When Mg on Zr's site next to Sc on Zr's site in monoclinic ZrO2 (P21/c) is calculated with DFT-HSE06 (remark: the host may rearrange around Mg_Zr–Sc_Zr(0)), the E(−1/0) - E_VBM is 1.21 eV and the E_CBM - E(−1/0) is 4.00 eV.

We ran r2SCAN with HSE06 band edges on an Al-for-Zn substitution in ordered ZnTe₀.₂Se₀.₈ (I-4m2) (site 4e at 0 0 0.4) and found that its E(0/+1) - E_VBM is 2.05 eV and its E_CBM - E(0/+1) is 0.02 eV.

We ran r2SCAN+rVV10 with HSE06 band edges on a Te vacancy in Cu₂GaAlTe₄ (I-4) (remark: further charges may be stable) and found that its E(−2/0) - E_VBM is 0.94 eV and its E_CBM - E(−2/0) is 0.65 eV.

We ran DFT-HSE06 on a F-for-O substitution in RTP (RbTiO(PO₄)) (site 4a at 0.22 0.55 0.68) and found that its E(0/+1) - E_VBM is 3.95 eV and its E_CBM - E(0/+1) is 0.84 eV.

When a Tl-for-Pb substitution in PbUO₄ (Pbcm) is calculated with r2SCAN with HSE06 band edges, the E(−1/+1) - E_VBM is 0.93 eV and the E_CBM - E(−1/+1) is 2.21 eV.

When a P vacancy in Cd₂GeSiP₄ (I-4) is calculated with r2SCAN with HSE06 band edges, the E(0/+1) - E_VBM is 0.81 eV, the E_CBM - E(0/+1) is 1.27 eV, the E(−1/0) - E_VBM is 0.87 eV, the E_CBM - E(−1/0) is 1.22 eV, the E(−2/−1) - E_VBM is 1.90 eV and the E_CBM - E(−2/−1) is 0.18 eV.

When a Te vacancy in ordered Cd₀.₇₅Zn₀.₂₅Te (I-42m) is calculated with r2SCAN+rVV10 with HSE06 band edges, the E(0/+2) - E_VBM is 0.70 eV, the E_CBM - E(0/+2) is 1.01 eV, the E(−2/0) - E_VBM is 1.53 eV and the E_CBM - E(−2/0) is 0.18 eV.

We ran r2SCAN with HSE06 band edges on Be on Al's site in Al2O3 (Pna21) (site 4a at 0.18 0.35 0.2) (remark: further charges may be stable) and found that its E(−1/0) - E_VBM is 1.63 eV and its E_CBM - E(−1/0) is 5.37 eV.

When an Al-for-Zr substitution in ZrOTe (P4/nmm) is calculated with r2SCAN+rVV10 with HSE06 band edges, the E(−1/+1) - E_VBM is 0.29 eV and the E_CBM - E(−1/+1) is 1.00 eV.

When a H interstitial defect in Zn₂AlO₂N (Cmc2₁) is calculated with DFT-HSE06, the E(0/+1) - E_VBM is 3.26 eV and the E_CBM - E(0/+1) is 0.05 eV.

When a Zr-for-Sc substitution in ScNbO₄ (Pnc2) is calculated with DFT-HSE06 (remark: further charges may be stable), the E(0/+1) - E_VBM is 4.14 eV and the E_CBM - E(0/+1) is 0.78 eV.

We ran r2SCAN with HSE06 band edges on a Sc-for-Mg substitution in Mg₂(SeO₃)F₂ (Pnma) (remark: further charges may be stable) and found that its E(−1/+1) - E_VBM is 4.30 eV and its E_CBM - E(−1/+1) is 2.50 eV.

When an Er-for-Ba substitution in BaHfSi₃O₉ (P-6c2) is calculated with r2SCAN with HSE06 band edges (remark: 4f levels left out), the E(0/+1) - E_VBM is 5.27 eV, the E_CBM - E(0/+1) is 1.20 eV, the E(−1/0) - E_VBM is 6.47 eV and the E_CBM - E(−1/0) is 0.01 eV.

We ran DD-RSH-CAM on Nb on Mg's site in Mg4Nb2O9 (P-3c1) (site 4d at 1/3 2/3 0.31) and found that its E(−1/0) - E_VBM is 5.56 eV, its E_CBM - E(−1/0) is 1.27 eV, its E(−2/−1) - E_VBM is 6.04 eV, its E_CBM - E(−2/−1) is 0.79 eV, its E(−3/−2) - E_VBM is 6.60 eV and its E_CBM - E(−3/−2) is 0.23 eV.

We ran DFT-HSE06 on a Ge-for-P substitution in Mg₃Si₆P₈ (P4₃32) (site 8c at 0.35 0.35 0.35) and found that its E(0/+1) - E_VBM is 0.16 eV, its E_CBM - E(0/+1) is 2.52 eV, its E(−1/0) - E_VBM is 0.60 eV and its E_CBM - E(−1/0) is 2.09 eV.

We ran DFT-HSE06 on Mo on In's site next to a vacancy of In in bixbyite In2O3 (Ia-3) (remark: the host may rearrange around Mo_In–v_In(+3)) and found that its E(0/+3) - E_VBM is 1.21 eV and its E_CBM - E(0/+3) is 1.40 eV.

When Zn on Sn's site next to Zn on Sn's site in rutile SnO2 (P42/mnm) is calculated with DFT-HSE06 (remark: the host may rearrange around Zn_Sn–Zn_Sn(+2); the host may rearrange around Zn_Sn–Zn_Sn(0)), the E(0/+2) - E_VBM is 0.05 eV and the E_CBM - E(0/+2) is 2.79 eV.

We ran r2SCAN with HSE06 band edges on a Br interstitial in LiSr₂(CN₂)Br₃ (Fd-3m) and found that its E(0/+1) - E_VBM is 1.22 eV, its E_CBM - E(0/+1) is 4.00 eV, its E(−1/0) - E_VBM is 1.22 eV and its E_CBM - E(−1/0) is 4.00 eV.

When a P-for-C substitution next to a N interstitial defect in 4H-SiC is calculated with DFT-HSE06, the E(0/+2) - E_VBM is 0.91 eV and the E_CBM - E(0/+2) is 2.23 eV.

We ran DFT-HSE06 on a S-for-Cl substitution in BaSbO₂Cl (Cmcm) and found that its E(−1/+1) - E_VBM is 1.23 eV and its E_CBM - E(−1/+1) is 2.75 eV.

We ran r2SCAN+rVV10 with HSE06 band edges on a Te vacancy in CsLiHgTe₂ (I-4m2) and found that its E(0/+2) - E_VBM is 0.56 eV, its E_CBM - E(0/+2) is 0.94 eV, its E(−1/0) - E_VBM is 1.26 eV, its E_CBM - E(−1/0) is 0.24 eV, its E(−2/−1) - E_VBM is 1.28 eV and its E_CBM - E(−2/−1) is 0.22 eV.

When a Zr interstitial in cubic ZrOS is calculated with r2SCAN with HSE06 band edges, the E(+3/+4) - E_VBM is 0.86 eV, the E_CBM - E(+3/+4) is 2.68 eV, the E(+2/+3) - E_VBM is 1.74 eV, the E_CBM - E(+2/+3) is 1.80 eV, the E(+1/+2) - E_VBM is 2.56 eV and the E_CBM - E(+1/+2) is 0.99 eV.

We ran r2SCAN+rVV10 with HSE06 band edges on an Er interstitial in Er₂MgSe₄ (Fd-3m) (remark: further charges may be stable; 4f levels left out) and found that its E(+2/+3) - E_VBM is 1.62 eV, its E_CBM - E(+2/+3) is 0.56 eV, its E(+1/+2) - E_VBM is 2.07 eV, its E_CBM - E(+1/+2) is 0.12 eV, its E(0/+1) - E_VBM is 2.15 eV and its E_CBM - E(0/+1) is 0.03 eV.

We ran r2SCAN with HSE06 band edges on a S-on-N antisite in Ca(SCN)₂ (C2/c) and found that its E(0/+1) - E_VBM is 2.25 eV, its E_CBM - E(0/+1) is 2.34 eV, its E(−1/0) - E_VBM is 2.47 eV, its E_CBM - E(−1/0) is 2.12 eV, its E(−2/−1) - E_VBM is 3.20 eV and its E_CBM - E(−2/−1) is 1.39 eV.

When a P-for-S substitution in Ge₂S₃ (Pnma) (site 4c at 0.03 0.25 0.4) is calculated with DFT-HSE06, the E(−1/+1) - E_VBM is 0.24 eV and the E_CBM - E(−1/+1) is 0.75 eV.

We ran DD-RSH-CAM on a Br-for-S substitution in Zn₄(P₂S₆)₃ (C2/m) (site 8j at 0.08 0.35 0.34) and found that its E(0/+1) - E_VBM is 2.05 eV, its E_CBM - E(0/+1) is 1.47 eV, its E(−1/0) - E_VBM is 2.13 eV and its E_CBM - E(−1/0) is 1.39 eV.

When B on C's site in Al6C3N2 (R-3m) (site 3a at 0 0 0) is calculated with DFT-HSE06, the E(−1/0) - E_VBM is 0.16 eV and the E_CBM - E(−1/0) is 0.25 eV.

We ran DFT-HSE06 on a Li-for-Sr substitution in SrAgSF (P4/nmm) (remark: The perfect crystal gains by a distortion that a defect or a carrier set off in another calculation, so it is probably unstable at 0 K, and these numbers are for the undistorted form) and found that its E(−1/0) - E_VBM is 0.05 eV and its E_CBM - E(−1/0) is 2.27 eV.

When an I-for-Se substitution in CuP₂Se (Pbca) is calculated with DD-RSH-CAM, the E(0/+1) - E_VBM is 0.69 eV and the E_CBM - E(0/+1) is 0.83 eV.

We ran r2SCAN+rVV10 with HSE06 band edges on a H interstitial defect in CuAu-ordered GaSb₀.₅As₀.₅ and found that its E(−1/+1) - E_VBM is 0.47 eV and its E_CBM - E(−1/+1) is 0.20 eV.

When a Sr-on-Sm antisite in double perovskite Sr₂SmSbO₆ is calculated with r2SCAN with HSE06 band edges (remark: 4f levels left out), the E(−1/0) - E_VBM is 1.14 eV and the E_CBM - E(−1/0) is 4.49 eV.

We ran DFT-HSE06 on W vacancy in Bi2W2O9 (Pbcn) and found that its E(−2/−1) - E_VBM is 1.61 eV, its E_CBM - E(−2/−1) is 1.95 eV, its E(−3/−2) - E_VBM is 2.21 eV and its E_CBM - E(−3/−2) is 1.35 eV.